DFT-LDA gives S5 Te3 V4 (space group No. 156) a density of states N(E) averaged over approximately E_F ± 0.4 eV of 0.838 states/eV per atom, a near-E_F spin polarization of 34.99 % and a maximum local spin moment of 1.089 μ_B.

HSE06 hybrid DFT gives C1 Ge2 Si1 (space group No. 156) a density of states N(E) averaged over approximately E_F ± 0.4 eV of 0.078 states/eV per atom.

SG4 gives Au4SnSiBi4 (space group Pm) a density of states N(E) averaged over approximately E_F ± 0.4 eV of 0.456 states/eV per atom.

HSE06 hybrid DFT gives As1 Cu2 Ge4 Sb5 (space group No. 8) a density of states N(E) averaged over approximately E_F ± 0.4 eV of 0.073 states/eV per atom.

DFT-LDA predicts that In3 Mg2 Ru1 (space group No. 166) has a density of states N(E) averaged over approximately E_F ± 0.4 eV of 0.435 states/eV per atom.

DFT-LDA predicts that alpha-titanium has a density of states N(E) averaged over approximately E_F ± 0.4 eV of 1.294 states/eV per atom.

HSE06 hybrid DFT gives Sc2ZrPdPt2 (space group C2/c) a density of states N(E) averaged over approximately E_F ± 0.4 eV of 0.379 states/eV per atom.

r2SCAN meta-GGA predicts that Pb1 S2 Sn1 (space group No. 164) has a density of states N(E) averaged over approximately E_F ± 0.4 eV of 0.073 states/eV per atom and a maximum zone-centre phonon frequency ω_max of the modelled cell of 231.1 cm⁻¹.

HSE06 hybrid DFT predicts that B2 In1 Mn2 (space group No. 65) has a density of states N(E) averaged over approximately E_F ± 0.4 eV of 0.219 states/eV per atom, a polycrystalline shear modulus in the Voigt-Reuss-Hill approximation of 93.89 GPa, an E_VRH of 245.6 GPa, a maximum zone-centre phonon frequency ω_max of the modelled cell of 913.1 cm⁻¹, a VRH Poisson's ratio of 0.308 and a longitudinal sound velocity v_l (polycrystalline) of 6.480 km/s.

rVV10 predicts that Mo3 Nb1 S8 (space group No. 160) has a density of states N(E) averaged over approximately E_F ± 0.4 eV of 0.371 states/eV per atom and a maximum zone-centre phonon frequency ω_max of the modelled cell of 395.2 cm⁻¹.

r2SCAN meta-GGA predicts that Ge4 Pb5 Si3 (space group No. 156) has a density of states N(E) averaged over approximately E_F ± 0.4 eV of 0.275 states/eV per atom.

AM05 predicts that Ag2 P4 Sr3 Zn2 (space group No. 164) has a density of states N(E) averaged over approximately E_F ± 0.4 eV of 0.090 states/eV per atom.

DFT-LDA predicts that Al3 As1 Ga5 N7 (space group No. 156) has a density of states N(E) averaged over approximately E_F ± 0.4 eV of 0.120 states/eV per atom.

HSE06 hybrid DFT gives La2Ir2Pd (space group C2/m) a density of states N(E) averaged over approximately E_F ± 0.4 eV of 0.433 states/eV per atom.

HSE06 hybrid DFT gives N1 P1 Sr2 (space group No. 8) a density of states N(E) averaged over approximately E_F ± 0.4 eV of 0.401 states/eV per atom.

DFT (PBEsol) gives As3 Fe8 Sb1 (space group No. 107) a density of states N(E) averaged over approximately E_F ± 0.4 eV of 0.985 states/eV per atom, a near-E_F spin polarization of -47.04 %, a polycrystalline shear modulus in the Voigt-Reuss-Hill approximation of 32.63 GPa, an E_VRH of 91.09 GPa, a maximum zone-centre phonon frequency ω_max of the modelled cell of 312.7 cm⁻¹ and a maximum local spin moment of 2.468 μ_B.

HSE06 hybrid DFT gives Hf1 Mo1 N3 Nb1 (space group No. 149) a density of states N(E) averaged over approximately E_F ± 0.4 eV of 0.140 states/eV per atom.

DFT (PBEsol) predicts that scandium trialuminide (space group No. 166) has a density of states N(E) averaged over approximately E_F ± 0.4 eV of 0.357 states/eV per atom.

optB88-vdW predicts that Ti3C2Ge (space group P63/mmc) (+1.6% biaxial strain in the (0001) plane, other dimensions held) has a density of states N(E) averaged over approximately E_F ± 0.4 eV of 0.348 states/eV per atom.

HSE06 hybrid DFT gives Co1 O1 Te1 (space group No. 129) a density of states N(E) averaged over approximately E_F ± 0.4 eV of 0.185 states/eV per atom, a near-E_F spin polarization of 25.03 % and a maximum local spin moment of 2.632 μ_B.

BLYP predicts that Au1 Pt3 Zn2 (space group No. 123) has a density of states N(E) averaged over approximately E_F ± 0.4 eV of 0.316 states/eV per atom.

r2SCAN meta-GGA gives Cu1 Ge1 Sb1 (space group No. 198) a density of states N(E) averaged over approximately E_F ± 0.4 eV of 0.451 states/eV per atom.

DFT (PBEsol) gives Fe1 Nb2 O9 Sr3 (space group No. 164) a density of states N(E) averaged over approximately E_F ± 0.4 eV of 0.163 states/eV per atom, a near-E_F spin polarization of -96.15 %, a polycrystalline shear modulus in the Voigt-Reuss-Hill approximation of 77.69 GPa, an E_VRH of 201.3 GPa, an elastic stiffness coefficient c11 of 267.9 GPa and an elastic stiffness coefficient c12 of 111.5 GPa.

DFT (PBEsol) predicts that Nb1 V3 W4 Zr4 (space group No. 10) has a density of states N(E) averaged over approximately E_F ± 0.4 eV of 1.119 states/eV per atom, a polycrystalline shear modulus in the Voigt-Reuss-Hill approximation of 57.15 GPa, an E_VRH of 155.8 GPa, a maximum zone-centre phonon frequency ω_max of the modelled cell of 318.4 cm⁻¹, a ZrNbW–ZrVW mixing energy (Imma endmembers as reference) of 2.203 meV atom⁻¹ and a VRH Poisson's ratio of 0.363.